DFT results

Q: What does r2SCAN+rVV10 give for SiH2I2 adsorbed on bare NiSi(010), in the setting Pnma, whose b is the shortest axis (coverage 0.89 per nm², intact) (remark: partly dissociated, with a bond stretched by over 18%; the thin slab distorts; the surface is metastable, as it has a lower form; at best metastable, as a reacted form is lower in r2SCAN+rVV10)?
A: The Bader charge on the adsorbate (net, positive for electron loss) is -0.70 e and the ΔWF on adsorption is -0.27 eV.

Q: What does scalar-relativistic PBE0 give for the C + Tl system (two neutral atoms in free space) (lowest electronic state found, relative to the separate atoms) (remark: not checked against measurements)?
A: The potential energy of interaction with the atoms 0.2 Å apart is 7675.9 eV, the potential energy of interaction with the atoms 0.25 Å apart is 4766.6 eV, the potential energy of interaction with the atoms 0.3 Å apart is 3126.6 eV, the potential energy of interaction with the atoms 0.35 Å apart is 2115.0 eV, the potential energy of interaction with the atoms 0.4 Å apart is 1480.5 eV and the potential energy of interaction with the atoms 0.45 Å apart is 1069.7 eV.

Task: estimate the optB88-vdW//r2SCAN+rVV10 result for tetrakis(tert-butoxo)hafnium adsorbed on a full inhibitor layer of acetic acid (bound by AcOH → C2H3O2* + ½ H2; 7.6 per nm²), less one molecule per cell, on bare Ru(0001) (1.57 nm² cell) (remark: not checked against measurements).
Answer: adsorption energy for molecular (undissociated) adsorption, negative if favorable -1.01 eV

Q: What does rev-vdW-DF2 give for the reaction Co(CH2CHCH2)(CO)3(g) + SiH3Cl(g) → CoSi(s) + 1/2 C2H4(g) + C2H2(g) + 3 CO(g) + 3/2 H2(g) + HCl(g) (remark: this method missed its lab check, putting depositions too far uphill)?
A: The reaction energy without zero-point or thermal corrections is 4.25 eV, the Gibbs reaction energy at 200 °C, all gases at 1 bar each is 0.63 eV, the Gibbs reaction energy at 300 °C, all gases at 1 bar each is -0.04 eV and the Gibbs reaction energy at 400 °C, all gases at 1 bar each is -0.71 eV.

Task: estimate the ωB97X-D3(BJ) result for the transition state of the gas-phase ligand exchange Rh(CH2CHCH2)(CO)2 + BH3 → RhH(CO)2 + BH2CH2CHCH2 (singlet path, step 1 of 2).
Answer: imaginary frequency magnitude 131 cm⁻¹, Rh–B distance for the extra bond between the two reactants 2.45 Å, MBO of the extra Rh–B bond between the two reactants 0.28 and net Hirshfeld charge on the first reactant moiety 0.16 e

Q: What does DFT-PBEsol give for the Ir (FCC) Sigma 13 (510) STGB with tilt axis [001] (remark: the same calculation in r2SCAN missed its lab check)?
A: The grain boundary energy per unit area is 2.060 J/m².

Q: What does r2SCAN+rVV10 give for the reaction O-H* + Hf(NEtMe)4 → O-Hf(NEtMe)3* + HNEtMe (Hf(NEtMe)4 = tetrakis(ethylmethylamido)hafnium) at a full inhibitor layer of (dimethylamino)trimethylsilane (bound by SiMe3(NMe2) + H* → SiC3H9* + C2H7N; 2.8 per nm²) on OH-terminated amorphous SiO2 (4.1 OH nm⁻²) (1.45 nm² cell) (remark: not checked against measurements; one patch of a glass that a learned potential made; the slab has a lower form)?
A: The reaction energy from the separated reactants to the adsorbed products is 0.69 eV.

Task: estimate the DFT-r2SCAN result for the H_i–F_i complex in GaN (gallium nitride) (charge 0, Cs symmetry, local vibrational mode: the 3rd highest of 8, a bend or wag of H across its bond to N) (remark: may lie within the host's longitudinal optical band).
Answer: fraction of the mode's kinetic energy localized on the defect's H atom 0.60, fractional contribution to the kinetic energy of the mode from one nitrogen atom located 1.01 Å from the defect hydrogen 0.24 and angle of the mode eigenvector to the crystallographic c axis at the defect's hydrogen atom 89 °

Q: What does rev-vdW-DF2 give for H adatom on the Rh(111) surface with an initial O areal density of 7.9 nm⁻² (1.01 nm² cell) (remark: the search may have missed a lower arrangement of the layer)?
A: The Bader charge on the adsorbate (net) is -0.10 e, the adsorption-induced work function shift Δφ is -0.02 eV and the highest adsorbate normal-mode frequency (harmonic approximation) is 1161 cm⁻¹.

Task: estimate the DFT-HSE06 result for vanadium on a lattice site in Si (silicon) (in its lowest form at each charge).
Answer: hydrostatic strain-induced shift in formation energy for charge state q = -1 at ΔV/V = -1.5%, with E_F at the valence band maximum 63 meV, hydrostatic strain-induced shift in formation energy for charge state q = -1 at ΔV/V = +1.5%, with E_F at the valence band maximum -64 meV, ΔE_f at -2% biaxial strain in the (001) plane, lowest-energy defect orientation, q = -1, E_F = E_VBM -21 meV, ΔE_f at +2% biaxial strain in the (001) plane, lowest-energy defect orientation, q = -1, E_F = E_VBM -299 meV, formation enthalpy change of the defect in charge state -1 with uniaxial loading along [110] to -1% strain, preferred orientation, Fermi energy at the valence-band edge -53 meV and formation enthalpy change of the defect in charge state -1 with uniaxial loading along [110] to +1% strain, preferred orientation, Fermi energy at the valence-band edge -68 meV

Q: What does transition-state theory on rev-vdW-DF2//r2SCAN+rVV10 give for the reaction O-H* + Hf(MeCp)2Me(OMe) → O-Hf(MeCp)2(OMe)* + CH4 (Hf(MeCp)2Me(OMe) = methoxo(methyl)bis(methylcyclopentadienyl)hafnium) at a full inhibitor layer of aniline (bound by aniline + OH* → C6H6N* + H2O; 4.2 per nm²) on amorphous HfO2 with 6.7 OH per nm² (1.19 nm² cell, gas at 10 Pa) (remark: not checked against measurements; a surface atom is drawn up, over an unknown barrier; from a constrained structure, not a true saddle; one patch of a glass that a learned potential made; the final products' energy is unknown; with estimated vibrations)?
A: The lg(r_net / s⁻¹) per site, competing pathways excluded, T = 150 °C is -38.9, the lg(r_net / s⁻¹) per site, competing pathways excluded, T = 250 °C is -32.4 and the lg(r_net / s⁻¹) per site, competing pathways excluded, T = 350 °C is -27.9.

Task: estimate the r2SCAN + spin-orbit coupling + Boltzmann transport with a constant mean free path result for BaRhGe3 in I4mm (r2SCAN structure) (remark: not checked against measurements).
Answer: orbital magnetoresistance with the field perpendicular to the current (three-axis average, field × mean free path = 100 T nm) 1.1 %, orbital magnetoresistance with the field perpendicular to the current (three-axis average, field × mean free path = 1000 T nm) 28 %, orbital magnetoresistance with field parallel to current (average of three axes, B times mean free path = 100 T nm) 0.47 % and orbital magnetoresistance with field parallel to current (average of three axes, B times mean free path = 1000 T nm) 12 %

Task: estimate the r2SCAN-D4/SMD//B3LYP-D4 result for the aqueous cleavage of the Si-Br bond of Si(SiH3)3-Br (a cluster model of silicon after a halogen's etch) by water (helped by NH3) (3 further explicit waters, etchant at 1 mol/L, an alternative to the lowest path found, associative path) (remark: this method missed its lab check; rough, as a constrained structure stands in for a saddle).
Answer: activation free energy at 25 °C (largest rise from the reactants or any earlier minimum) 31.8 kJ/mol

Task: estimate the r2SCAN on r2SCAN+rVV10 geometries result for a C atom (in CH3; bonded to 3 H, and to 3 Co of the surface) of the adsorbed product of the step SiMe3* → SiMe2* + Me* (earlier: SiMe3(NMe2) dissociates at its bond to NMe2) on pristine Co(0001) (coverage 1.19 per nm²) (remark: the product may have lower forms).
Answer: ground-state Bader charge of C -0.53 e, q_Bader(C) with the core hole (hole charge included) -1.23 e and extra electrons in the adsorbate's Bader volumes with the core hole relative to the ground state (overestimate of charge transfer) 0.70

Task: estimate the ωB97M-V/C-PCM//B3LYP-D4 result for In–O bond cleavage in the In silicate cluster model [In(OH)3-OSi(OH)3]⁻ by OH⁻ in aqueous solution (3 further explicit waters, etchant at 1 mol/L, hydrolysis) (remark: this method missed its lab check; continuum solvation is poor at so high a charge; the metal has fewer neighbors than in many solids, so may react far more easily than its film; the metal may hold too few waters; ωB97M-V's barriers on metals are below measured ones; forms with a further bridge, which can be much lower, were left out).
Answer: activation free energy at 25 °C (largest rise from the reactants or any earlier minimum) 35.6 kJ/mol and log10(k_Eyring/s⁻¹) per bond at 25 °C with 1 mol/L etchant 6.6

Task: estimate the DFT-PBEsol result for Ge (germanium) in Fd-3m.
Answer: lattice constant a 5.675 Å

Q: What does HSE06 (partly with r2SCAN force constants) + T-matrix and Boltzmann transport give for Sr on Si's site in 3C-SiC in F-43m (charge +2, 2 unpaired electrons, no free-carrier scattering, 1e20 defects/cm³) (remark: the same calculation in r2SCAN missed its lab check on dopants that give free carriers; the defect's scattering is probably a little low; leaves out scattering by the defect's spin or reorientation; from a small supercell, whose images affect the defect strongly)?
A: The average inverse relaxation time for phonon-defect scattering at 2 THz is 4.0 ns⁻¹, the average inverse relaxation time for phonon-defect scattering at 3 THz is 470 ns⁻¹, the average inverse relaxation time for phonon-defect scattering at 4 THz is 130 ns⁻¹, the average inverse relaxation time for phonon-defect scattering at 6 THz is 55 ns⁻¹, the average inverse relaxation time for phonon-defect scattering at 8 THz is 130 ns⁻¹ and the average inverse relaxation time for phonon-defect scattering at 12 THz is 110 ns⁻¹.

Q: What does PBE0-D3(BJ) on r2SCAN+rVV10 geometries give for the reaction Si-O + H2O → Si-OH + H-O of one molecule with one Si-O bond in Si27C18O45H54 model of porous organosilicate glass (SiCOH) with two methyls for every three silicon atoms (mean over 3 typical bonds) (remark: the same calculation in r2SCAN+rVV10 missed its lab check on reaction energies; the glass is a bond-switching model)?
A: The net reaction energy E_rxn (reference: molecule in vacuum and empty glass matrix, negative values favorable) is 0.07 eV.

Q: What does r2SCAN+rVV10 give for one H2O molecule in non-crystalline HfAl2O5 (at one cell's bottleneck, centred 1.73 Å from the nearest atom of the undisturbed glass, closest contact H to O 1.30 Å) (remark: a learned potential made the glass; for the intact gas, which may also react with the glass)?
A: The length of the diffusive jump over the energy barrier is 0.8 Å, the largest net atomic displacement in the glass network on barrier crossing is 0.5 Å, the single-jump E_a from the less stable side (coarser settings) is 0.08 eV and the barrier height of that single hop above the lower of its two minima, at coarser numerical settings is 0.15 eV.

Task: estimate the HSE06 on r2SCAN geometries result for interstitial Ru in amorphous BN with sp²-hybridized bonding (mean over cells' lowest sites) (remark: not checked against measurements; the glass is a bond-switching model; this method may prefer other sites).
Answer: (+/2+) level relative to the valence band maximum 0.60 eV and (0/+) level relative to the valence band maximum 1.64 eV

Task: estimate the DFT-r2SCAN result for In-site-doped InGaZnO4 (R3m, Ti/(Ti + In) = 6.25 at.%, N_Ti = 7.7×10²⁰ cm⁻³) (crystal with Ga and Zn in separate layers, periodic array of neutral dopants, at the undoped r2SCAN lattice, no spin-orbit coupling) (remark: the same calculation in HSE06 missed its lab check).
Answer: calculated bandgap shift of the undoped host with the same number of added electrons and a uniform compensating background -0.001 eV, optical gap widening in a charged cell of the undoped host with as many extra electrons and a uniform positive background 1.007 eV, optical effective mass of the undoped host with the same number of electrons added in a jellium background 0.390 m_e and intraband plasma frequency of the pure host at equal electron doping with a homogeneous neutralizing background 1.65 eV

Task: estimate the ωB97X-D3(BJ) result for gaseous ZrCpCl2 (name: dichloro(cyclopentadienyl)zirconium).
Answer: vibrational zero-point energy 2.375 eV

Task: estimate the r2SCAN+rVV10 result for the TaN/o-ZrO2/TaN stack in short circuit ((001)-oriented Pca2_1 film, N-terminated (111) electrodes) (8 cation planes thick, rock-salt TaN strained to fit the film, abrupt single-domain model, polarization counted from cubic fluorite, polarity named as it started, planes counted from the interface that the polarization points away from) (remark: not checked against measurements; the film didn't stay uniform, so its phase and any polarization are only the starting ones; an electrode reconstructed).
Answer: DOS at the Fermi level in cation layer 1 0.0011 per eV per cation, DOS at the Fermi level in cation layer 2 5.2e-05 per eV per cation, DOS at the Fermi level in cation layer 3 5.7e-06 per eV per cation, DOS at the Fermi level in cation layer 4 6.5e-07 per eV per cation, DOS at the Fermi level in cation layer 5 5.8e-06 per eV per cation and DOS at the Fermi level in cation layer 6 6.7e-05 per eV per cation

Task: estimate the ωB97M-V/SMD//B3LYP-D4 result for the intermediate in the aqueous cleavage of the Si-C bond of Si(CH2SiH3)2(OH)-CH2SiH3 (a cluster model of SiC or SiCO) by OH⁻ (3 further explicit waters, etchant at 1 mol/L, associative path; at this point: adduct).
Answer: Wiberg bond index (WBI) for the Si-C bond to the departing group 0.77, IAO charge on the central Si atom 1.50 e and net atomic charge of the leaving C from IAO population analysis -1.06 e

Task: estimate the PBE0-D3(BJ)/SMD//B3LYP-D4 with 12 explicit outer waters result for [Cu(H2O)6]²⁺ + C7H3NO4²⁻ = [Cu(C7H3NO4)(H2O)2] + 4 H2O (aqueous) (ligand, in any protonation state: dipicolinate) (remark: the same calculation in ωB97M-V/SMD missed its lab check; the method's mean absolute error on like measurements is 2.2 log units; a structure keeps a stray imaginary mode).
Answer: log K for binding at 25 °C 17.5

Task: estimate the PW6B95-D3(BJ)//ωB97X-D3(BJ) result for the product complex of the gas-phase protolysis CoCp2 + HI → CoCpI + CpH (doublet) (remark: not checked against measurements).
Answer: enthalpy minus the summed enthalpies of the isolated reactants, all at 298 K -37.1 kJ/mol

Q: What does PW6B95-D3(BJ)//ωB97X-D3(BJ) give for the gas-phase reaction Mo(CO)5 + Si(OH)2(OSiH3)2 → MoH(OSi(OH)(OSiH3)2)(CO)5 (second reactant: a molecular model of a geminal silanol; surface modeled: silica) (remark: not checked against measurements)?
A: The 298 K activation enthalpy for the singlet channel measured from the separated-reactant asymptote is 70.3 kJ/mol.

Q: What does HISS give for H_i in a-In-Ga-Zn-O (In:Ga:Zn = 1:1:2) (162-atom sample no. 2, Fermi level at the conduction band minimum, against ½H2) (remark: a learned potential made the glass; not checked against measurements; includes a lasting rearrangement of the glass)?
A: The formation energy E_f at the most favorable site for OH with two neighboring trapped electrons at charge -1 is -0.88 eV.

Q: What does PBEsol on r2SCAN+rVV10 geometries give for perovskite SrTiO3 with 3 Ba for Sr in 4 formula units (lowest arrangement found, (111) film at -2% biaxial strain, space group Pm, pseudocubic axes a ≤ b ≤ c) (remark: not checked against measurements; for one orientation of the dopants)?
A: The ⟨Z*_aa⟩ of Ba is 2.78 e, the average Ba Born charge Z* parallel to b is 2.80 e, the ⟨Z*_cc⟩ of Ba is 2.80 e, the ⟨Z*_aa⟩ of Sr is 2.61 e, the average Sr Born charge Z* parallel to b is 2.60 e and the ⟨Z*_cc⟩ of Sr is 2.60 e.

Task: estimate the DFT-r2SCAN result for a Zn atom (bonded to 4 O; 3.73 Å from the defect) at interstitial H (charge -1; as a hydroxyl; nearest metals Zn at 2.5 Å, Zn at 2.6 Å, Zn at 2.7 Å, In at 2.8 Å and Zn at 3.0 Å) in amorphous In-Zn oxide (In:Zn = 1:1) (remark: not checked against measurements; a learned potential made the glass; it may ionize in a larger cell; metals trap two of the electrons, and in HSE06 such forms are almost never as stable as charge +1; includes a lasting rearrangement of the glass; without the cell's charged background, about 0.2 eV higher per unit of positive charge; with the core hole its sign may differ).
Answer: initial-state Zn 1s binding energy relative to the average for zinc in the defect-free film 0.08 eV and defect-induced initial-state shift in the Zn 1s binding energy of the same atom 0.02 eV

Task: estimate the HSE06 ΔSCF on r2SCAN+rVV10 geometries result for a Ge atom (bonded to 2 H) of gaseous germylene (GeH2) (isolated molecule) (remark: a 3p hole stands in for the 3d one).
Answer: vacuum-referenced Ge 3d5/2 core-level binding energy calibrated against one experimental peak 37.55 eV and Ge 3d5/2 BE shift from Ge with 4 bonded H neighbors in GeH4 vapor 0.70 eV

Task: estimate the r2SCAN ΔSCF on r2SCAN+rVV10 geometries result for a C atom (bonded to 3 H and N; one of 6 alike) of intact adsorbed Ta(NMe2)5 on clean RuAl(110) (coverage 1.00 per nm²) (remark: not checked against measurements; at best metastable, as a reacted form is lower).
Answer: C 1s XPS chemical shift vs. C bonded to 3 H and N in gas-phase Ta[N(CH3)2]5 (adsorbate-free surface work function added) -0.39 eV, initial-state part of the C 1s shift (relative to C bonded to 3 H and N in gaseous Ta(NMe2)5, after adding the adsorbate-free surface's work function) 1.55 eV and final-state (screening) part of the C 1s shift (relative to C bonded to 3 H and N in gaseous Ta(NMe2)5, after adding the adsorbate-free surface's work function) -1.94 eV